Simulation summary

| Compound | Space group | Functional | Shear elastic modulus [GPa] | Young's modulus (Y) [GPa] |
|---|---|---|---|---|
| Pd₅TiSi | P4/mmm, No. 123 | r2SCAN meta-GGA | 77 | 203 |
| PdK₂As₂ | Cmcm, No. 63 | r2SCAN meta-GGA | 12 | 32 |
| Bi₂Sb₂Te₃ | R3̄m, No. 166 | r²SCAN+rVV10 | 20 | 51 |
| Zr2CuGe4 | Cmcm | r2SCAN meta-GGA | 82 | 201 |
| SnZr₃O₈ | P2, No. 3 | DFT (PBEsol) | 39 | 105 |
| ScPd | Pm-3m | r2SCAN meta-GGA | 40 | 107 |
| TlPm3Te2 | C2/c | r²SCAN+rVV10 | 32 | 82 |
| In₄AgBa | Cmcm, No. 63 | r2SCAN meta-GGA | 22 | 56 |
| OsScHo | Pnma, No. 62 | r2SCAN meta-GGA | 38 | 102 |
| D019 Rh₃Mo | P6₃/mmc, No. 194 | r2SCAN meta-GGA | 142 | 367 |
| NbKAs₂O₈ | P2₁/c, No. 14 | r2SCAN meta-GGA | 17 | 42 |
| In₂Au₄Pd | I4/mmm, No. 139 | r2SCAN meta-GGA | 18 | 50 |
| Ba₄GeAs₄ | P4̄3n, No. 218 | r²SCAN+rVV10 | 22 | 56 |
| La4OsSi | P21/m | r2SCAN meta-GGA | 19 | 51 |
| CsAsF₄ | P2₁, No. 4 | r2SCAN meta-GGA | 6 | 15 |
| CaCdF4 | I41/amd | r²SCAN+rVV10 | 40 | 106 |
| ordered Sn₀.₂₅Si₀.₇₅ | P4̄m2, No. 115 | r²SCAN+rVV10 | 52 | 128 |
| ZrNb2Pd9 | I4/mmm | r2SCAN meta-GGA | 83 | 220 |
| Tl₃AsO₄ | P6₃, No. 173 | r2SCAN meta-GGA | 9 | 21 |
| Ta₄N₅ | I4/m, No. 87 | DFT-LDA | 194 | 487 |
| Aurivillius-phase Nb₂Bi₂PbO₉ | Cmc2₁, No. 36 | r2SCAN meta-GGA | 42 | 104 |
| GaRuHf | P6̄2m, No. 189 | r2SCAN meta-GGA | 106 | 268 |
| rock-salt ScP | Fm-3m | r2SCAN meta-GGA | 70 | 171 |
| Ta₂ThO₇ | C2/m, No. 12 | r2SCAN meta-GGA | 58 | 158 |
| ZnSrOSe | P6₃mc, No. 186 | r²SCAN+rVV10 | 32 | 82 |
| BaIn | Cmcm | r²SCAN+rVV10 | 18 | 45 |
| Sn4Se4Br | I4/m | r²SCAN+rVV10 | 15 | 38 |
| ferroelectric Al₂BaO₄ | - | r²SCAN+rVV10 | 43 | 111 |
| In₂Sr₆N | Fm3̄m, No. 225 | r2SCAN meta-GGA | 17 | 41 |
| Pd₉Mn₂Ta | I4/mmm, No. 139 | r2SCAN meta-GGA | 66 | 175 |
| CrYO₄ | I4₁/amd, No. 141 | r²SCAN+U | 50 | 134 |
| antiperovskite InTm₃N | - | r2SCAN meta-GGA | 78 | 186 |